Crystal	Case	Theory	Remark	Lower limit of log10 of the uptake rate on Si3N4 over that on SiO2 (150 °C)	Upper limit of log10 of the uptake rate on Si3N4 over that on SiO2 (150 °C)
amorphous Si₃N₄ bearing 4.3 NH₂ and 4.3 NH nm⁻² compared with amorphous SiO₂ bearing 4.1 OH nm⁻²	initial uptake of tricarbonyl(trimethylenemethane)ruthenium after the inhibitor acetic acid (100 Pa; a layer with a one-molecule gap in each cell wherever it stays), under 10 Pa of precursor	transition-state theory on optB88-vdW//r2SCAN+rVV10 (no better than guessing on published processes)	r2SCAN+rVV10 missed its lab check on sticking probabilities; first steps on ideal surfaces, not a film's selectivity; one patch of a glass that a learned potential made; the limits are for a further step that takes 1 s or no time; the reference surface relaxed to a lower form; the slab has a lower form; this approach missed its lab check on selectivity; uptake on Si3N4 may be too low	-2.5	-0.4